| crystal | symmetry | system | theory | remark | result |
|---|---|---|---|---|---|
| exchange reaction Rh(CH2CHCH2)3(g) + AlH3(g) → RhH(CH2CHCH2)2(g) + AlH2(CH2CHCH2)(g) | - | - | ωB97X-D3(BJ) | - | ΔS_rxn at 298 K and 1 bar 46.4 J/(mol K); zero-point energy correction to the reaction enthalpy 1.0 kJ mol⁻¹ |
| the gas-phase protolysis BBr3 + HI → BBr2I + HBr | - | - | transition-state theory with Eckart tunneling on ωB97M-V//ωB97X-D3(BJ) | this method missed its lab check on rates | log10 of the high-pressure-limit rate constant (cm³ molecule⁻¹ s⁻¹) at 100 °C -26.8; log10 of the high-pressure-limit rate constant (cm³ molecule⁻¹ s⁻¹) at 200 °C -23.9; log10 of the high-pressure-limit rate constant (cm³ molecule⁻¹ s⁻¹) at 300 °C -21.9; log10 of the high-pressure-limit rate constant (cm³ molecule⁻¹ s⁻¹) at 400 °C -20.5 |
| an isolated pair of neutral Ne and Re atoms | - | lowest electronic state found, relative to the separate atoms | scalar-relativistic ωB97M-V | not checked against measurements; lacks spin-orbit coupling, which matters here | interaction energy at a separation of 2.6 Å 0.304 eV; interaction energy at a separation of 2.8 Å 0.160 eV; interaction energy at a separation of 3 Å 0.079 eV; interaction energy at a separation of 3.25 Å 0.026 eV |
| oxygen vacancy in amorphous gallium–zinc oxide (Ga:Zn atomic ratio 1:5) | - | n = 28 electron-trap sites, EF = E_CBM | hybrid DFT (HSE06) | a learned potential made the glass; not checked against measurements | fraction of sites with thermodynamically stable charge state 0 89 %; fraction of sites with thermodynamically stable charge state +2 11 % |
| gas-phase DEA reaction MoClBr2 + e⁻ → MoBr2⁻ + Cl | - | - | B2GP-PLYP-D3(BJ)//ωB97X-D3(BJ) | not checked against measurements | 0 K thermochemical limit for the reaction 1.42 eV |
| Mo (110), bare | - | Mo(CO)6 adsorbed on a full inhibitor layer of C6H6 (bound by C6H6 → C6H5* + ½ H2; 2.6 per nm²), less one molecule per cell,, lateral cell area 1.54 nm², under 10 Pa of gas | transition-state theory on optB88-vdW//r2SCAN+rVV10 | not checked against measurements; the adsorbed molecule has taken so much charge that it has all but reacted; with estimated vibrations | log10 of the equilibrium site occupancy (fraction of sites) by the intact molecule at 250 °C, neglecting reactions 0.0 |
| bare a-InGaZnO4 surface | - | F atom (bonded to Ga and Zn of the surface) of reacted F2 (split into F (on Ga and Zn) and F (on Zn)), adsorption density 0.86 nm⁻² | HSE06 ΔSCF on r2SCAN+rVV10 geometries | not checked against measurements; one small patch, and a learned potential made the glass; other products may be lower | F 1s core-level shift (CLS) from F bonded to F in the free F2 molecule -6.26 eV |
| the gas-phase dissociative ionization e⁻ + AuI2 → AuI⁺ + I + 2 e⁻ | - | - | CCSD(T)//ωB97X-D3(BJ) | not checked against measurements | 0 K thermochemical limit for the reaction 10.81 eV |
| cubic boron nitride (BN) | F-43m | Zn-for-B substitution, +1 charge state with 2 unpaired e⁻, excluding scattering by free carriers | HSE06 (partly with r2SCAN force constants) + T-matrix and Boltzmann transport | the same calculation in r2SCAN missed its lab check on dopants that give free carriers; the defect's scattering is probably a little low; leaves out scattering by the defect's spin or reorientation; rough, as its spin state depends on the k-points | lattice thermal conductivity (LTC) with 1 × 10^17 defects/cm^3 at T = 300 K 899 W/mK; lattice thermal conductivity κL (300 K, 1e18 defects/cm³) 856 W/mK; lattice thermal conductivity at 300 K for a defect concentration of 1 × 10¹⁹ cm⁻³ 677 W/mK; lattice thermal conductivity (LTC) with 1 × 10^20 defects/cm^3 at T = 300 K 327 W/mK; phonon thermal conductivity at 300 K and a defect density of 1 × 10²¹ cm⁻³ 97.6 W/mK |
| fragmentation Ta(NH3)Br(a) → TaBr(a) + NH3(a) on (10-11)-oriented ε-TaN with nitrogen termination | - | - | harmonic transition-state theory on optB88-vdW//rev-vdW-DF2 | the same calculation in rev-vdW-DF2 missed its lab check on barriers; the barrier may be too low, as DFT didn't follow the whole path; the saddle is mainly another motion than the bond's breaking | lg(k_fwd/s⁻¹) at 200 °C 8.8; lg(k_fwd/s⁻¹) at 300 °C 9.4; lg(k_fwd/s⁻¹) at 400 °C 9.8; log10 of the site-normalized backward rate constant in s⁻¹ at unit coverages, 300 °C 6.2 |
| alpha-quartz silicon(IV) oxide | - | F–Al complex (F(i)–Al(Si)), charge -1, spin 1/2, about C1 symmetry, nucleus: O with 1 Si at 1.70 Å and 1 Al at 1.83 Å, with the most spin | hybrid DFT (HSE06) | - | ¹⁷O isotropic hyperfine coupling constant -42.1 MHz; electron–nuclear dipolar coupling constant T for ¹⁷O (A∥ = A_iso + 2T) -118 MHz; ¹⁷O CQ -11.1 MHz; quadrupolar asymmetry parameter ηQ 0.56; local spin population from Voronoi analysis 0.732 electrons; PAW-sphere s spin population of the atom 0.011 electrons |
| gas-phase dissociation HfF2(NMe2) → HfF(NMe2) + F | - | - | ωB97M-V//ωB97X-D3(BJ) | not checked against measurements | bond cleavage energy at 0 K 6.68 eV |